Task: estimate the rVV10 result for the neutral Te_i defect in Hf5Se7Te3 (Cm) (30-atom cell, from the pure elements).
Answer: defect formation enthalpy ΔH_f 2.22 eV

Q: What does r2SCAN+SOC give for the neutral Ga_Si defect in BaCaGa2Si2 (P63/mmc) (36-atom cell, from the pure elements)?
A: The defect formation enthalpy ΔH_f is -0.21 eV.